Formula; Space group; Case; Method; V/N [Å³ per atom]
CsNaGeAs2; Ima2, no. 46; -; PET-OMat-S (machine-learned potential); 35.8
tungsten molybdenum selenide WMoSe4; P-3m1, no. 164; -; vdW-DF2; 23.5
B2 cobalt monosilicide; -; -; WC; 10.5
cadmium cobaltite; Pmmn, no. 59; -; r2SCAN+rVV10; 10.4
zinc zirconate; R3c, no. 161; -; LDA; 11.3
tin titanium carbide SnTiC2; R-3m, no. 166; (0001) in-plane biaxial strain of -2.4%; PET-OMat-S (machine-learned potential); 11.6
tantalum niobium nitride Ta3Nb4N7; C2/m, no. 12; -; LDA; 10.4
lanthanum scandium tin silicide La2Sc2SnSi; I4mm, no. 107; -; PBEsol; 26.3